Calculations on a tungsten-on-hafnium substitution (W_{Hf}) in baddeleyite-type HfO2 (charge +1, spin 1/2, about C1 symmetry, nucleus: Hf with 7 O at 2.03 to 2.23 Å, 3.92 Å from the atom with the most spin) with hybrid DFT (HSE06) (remark: hardly checked against measurements for such a metal; the isotropic part lacks core polarization) yield a principal ¹⁷⁷Hf hyperfine value (smallest in size) of 5.07 MHz, a principal ¹⁷⁷Hf hyperfine value (middle in size) of 5.20 MHz and a principal ¹⁷⁷Hf hyperfine value (largest in size) of 6.20 MHz.